* Gd2NF3 [C2/m]: r2SCAN electron effective mass m_n* (density of states) 7.1 m_e, conduction-band effective DOS at 300 K 4.7e+20 per cm³, ΔE to next CB (same spin) 0.00 eV, effective hole mass 2.5 m_e, hole DOS effective mass 6.7 m_e, effective DOS N_v (T = 300 K) 4.4e+20 per cm³
* Ba2BrCuO2 [R-3m]: r2SCAN+rVV10 electron effective mass m_n* (density of states) 2.4 m_e, conduction-band effective DOS at 300 K 9.2e+19 per cm³, gap to the next-higher conduction band 1.25 eV, effective hole mass 12 m_e, hole DOS effective mass 22 m_e, effective DOS N_v (T = 300 K) 2.5e+21 per cm³
* CoGaF5 [C2/c]: r2SCAN+U electron effective mass m_n* (density of states) 2.1 m_e, conduction-band effective DOS at 300 K 7.4e+19 per cm³, ΔE to next CB (same spin) 0.08 eV, hole DOS effective mass 24 m_e, effective DOS N_v (T = 300 K) 2.9e+21 per cm³, energy offset ΔE to the next same-spin valence band 0.01 eV
* AgCuF6 (silver copper fluoride) [R-3]: r2SCAN electron effective mass m_n* (density of states) 7.7 m_e, conduction-band effective DOS at 300 K 5.3e+20 per cm³, ΔE to next CB (same spin) 0.00 eV, energy separation to the opposite-spin conduction band minimum 0.28 eV, effective hole mass 2.1 m_e, hole DOS effective mass 3.7 m_e
* C15H16O5 [P-1]: r2SCAN+rVV10 electron effective mass m_n* (density of states) 7.5 m_e, conduction-band effective DOS at 300 K 5.1e+20 per cm³, gap to the next-higher conduction band 0.03 eV, effective hole mass 19 m_e, hole DOS effective mass 13 m_e, effective DOS N_v (T = 300 K) 1.2e+21 per cm³
* Ag2Cr3NbS8 (silver chromium niobium sulfide) [P2/m]: r2SCAN electron effective mass m_n* (density of states) 4.0 m_e, conduction-band effective DOS at 300 K 2e+20 per cm³, ΔE to next CB (same spin) 0.00 eV, effective hole mass 0.44 m_e, hole DOS effective mass 0.50 m_e, effective DOS N_v (T = 300 K) 8.8e+18 per cm³
* Cs2Rb4BiSb (cesium rubidium bismuth antimonide) [P-6m2]: r2SCAN+rVV10 electron effective mass m_n* (density of states) 0.15 m_e, conduction-band effective DOS at 300 K 1.4e+18 per cm³, gap to the next-higher conduction band 1.99 eV, effective hole mass 2.6 m_e, hole DOS effective mass 6.4 m_e, effective DOS N_v (T = 300 K) 4e+20 per cm³
* Rb2LiAmCl6 (rubidium lithium americium chloride) [Fm-3m]: r2SCAN+rVV10 electron effective mass m_n* (density of states) 12 m_e, conduction-band effective DOS at 300 K 9.8e+20 per cm³, ΔE to next CB (same spin) 2.50 eV, effective hole mass 17 m_e, hole DOS effective mass 10 m_e, effective DOS N_v (T = 300 K) 8.5e+20 per cm³
* carbon dioxide [P42/mnm]: r2SCAN+rVV10 electron effective mass m_n* (density of states) 0.71 m_e, conduction-band effective DOS at 300 K 1.5e+19 per cm³, gap to the next-higher conduction band 0.94 eV, effective hole mass 3.0 m_e, hole DOS effective mass 11 m_e, effective DOS N_v (T = 300 K) 9.4e+20 per cm³
* intermetallic CsNaPtBi2 [Cmcm]: r2SCAN+rVV10 electron effective mass m_n* (density of states) 1.0 m_e, conduction-band effective DOS at 300 K 2.6e+19 per cm³, gap to the next-higher conduction band 0.10 eV, effective hole mass 0.99 m_e, hole DOS effective mass 2.3 m_e, effective DOS N_v (T = 300 K) 8.6e+19 per cm³
* BiSbO3 [C2/c]: r2SCAN electron effective mass m_n* (density of states) 1.1 m_e, conduction-band effective DOS at 300 K 3.1e+19 per cm³, gap to the next-higher conduction band 0.33 eV, effective hole mass 1.3 m_e, hole DOS effective mass 1.5 m_e, effective DOS N_v (T = 300 K) 4.5e+19 per cm³
* KAlO2 [Fd-3m]: r2SCAN electron effective mass m_n* (density of states) 0.45 m_e, conduction-band effective DOS at 300 K 7.6e+18 per cm³, gap to the next-higher conduction band 3.20 eV, effective hole mass 2.0 m_e, hole DOS effective mass 11 m_e, effective DOS N_v (T = 300 K) 9.2e+20 per cm³